Calculated properties

Compound; Space group; Case; observed; Method; Calculated band gap [eV]
rock-salt ZrN; Fm-3m; +1.6% biaxial strain in the (001) plane; unstrained ZrN (NaCl type, Fm-3m): band gap 0 eV (a metal, no gap); PBEsol; 0.0